Simulation summary

When tetraisopropoxohafnium adsorbed on a full inhibitor layer of (dimethylamino)trimethylsilane (bound by SiMe3(NMe2) + H* → SiC3H9* + C2H7N; 2.5 per nm²) on amorphous HfO2 with 6.7 OH/nm² (surface cell area 1.19 nm²) is calculated with transition-state theory on r²SCAN+rVV10 (remark: not checked against measurements; crowded by its periodic images; one patch of a glass that a learned potential made; with estimated vibrations), the Arrhenius activation energy for molecular desorption (250 °C) is 0.94 eV, the log10(ν_des / s⁻¹) for desorption of the intact molecule at 250 °C is 19.9, the log10 of the molecular desorption rate constant in s⁻¹ at 150 °C is 8.6, the log10 of the molecular desorption rate constant in s⁻¹ at 250 °C is 10.8 and the log10 of the molecular desorption rate constant in s⁻¹ at 350 °C is 12.2.